First-principles data

| crystal | space group | case | theory | remark | result |
|---|---|---|---|---|---|
| V6Pb2O | #164 | - | r2SCAN | - | D_calc 9.290 g cm⁻³; ⟨dNN⟩ 2.201 Å; cell parameter a 5.816 Å; c-axis lattice parameter 4.492 Å; average distance from V to the nearest atom 2.014 Å |
| (10-10) CuAuO2 surface | #194 | t_film = 5.2 Å | r2SCAN+D4 | doubtful: it includes the strain energy of another functional's geometry | surface energy 0.69 J m⁻² |
| Ca3Mg2Ag | C2/m | neutral Mg vacancy (next to 2 Ag, 8 Ca and 4 Mg), 36-atom cell | PBEsol | - | D(E) averaged from about 0.4 eV below to about 0.4 eV above EF 0.805 states/eV per atom |
| wolframite-type MgMoO4 | P2/c | Ge substituting for O (next to 1 Mg and 2 Mo), 1 in 16 | PBEsol+DMFT | - | largest screened d-shell local moment in the paramagnetic phase 0.843 μB; largest instantaneous d-shell magnetic moment 1.663 μB |
| geikielite (MgTiO3) | #148 | Ag replacing Mg (AgMg), 1/8 substitution | PBEsol | - | net μ_spin per cell 1 μB; maximum local spin moment 0.413 μB |
| Pb4S2SeTe | #5 | neutral S-on-Se antisite (SSe), cell size N_atoms = 32 | TM | - | calculated maximum bandgap in the neighbourhood of the Fermi energy 0.535 eV; calculated E_LUMO − E_HOMO 0.535 eV |
| VNi14Ge | #123 | neutral Ni monovacancy (v_Ni) (site 1 of 5), cell size N_atoms = 32 | PBEsol | - | D(E) averaged from about 0.4 eV below to about 0.4 eV above EF 1.290 states/eV per atom; spin polarisation in the vicinity of the Fermi level -34.01 %; net μ_spin per cell 8.44 μB; maximum local spin moment 0.692 μB |
| ZrCo3B2 | R-3m | Ta substituting for Zr (site 1 of 2), 1 in 6 | PET-MAD-S 1.6 (machine-learned potential) | - | substitutional energy 0.53 eV |
| YI3 | - | neutral Y monovacancy (VY) in a sheet, cell size N_atoms = 32 | r2SCAN | - | calculated maximum bandgap in the neighbourhood of the Fermi energy 1.202 eV; calculated E_LUMO − E_HOMO 0.037 eV |
| Sc3PdPt2Sn3 | #189 | - | HSE06 | - | calculated band gap 0.00 eV |
| (100) Ta3Nb2Fe surface | #65 | t_film = 9.0 Å | r2SCAN | - | magnetic moment per atom 0.20 μB/atom |
| Mg2AlBiO6 | R3 | neutral O vacancy (site 2 of 2), 40-atom cell, from the pure elements | HSE06 | doubtful: it includes the strain energy of another functional's geometry | formation energy 1.72 eV |
| MoRh2Co | #139 | - | LDA | - | magnetic moment per atom 0.32 μB/atom |
| Sr2InGaO5 | #46 | - | PBEsol | - | D_calc 5.587 g cm⁻³; ⟨dNN⟩ 2.070 Å; cell parameter a 15.10 Å; unit-cell parameter b 6.029 Å; c-axis lattice parameter 5.742 Å; average distance from Sr to its 9 nearest neighbors 2.776 Å |
| CaAgF4 | C2/c | neutral Ag vacancy, 24-atom cell, from the pure elements | AM05 | doubtful: it includes the strain energy of another functional's geometry | formation energy 1.79 eV |
| (100) Mg3La2Pd2 surface | #12 | t_film = 4.8 Å | mBEEF | - | calculated band gap 0.00 eV |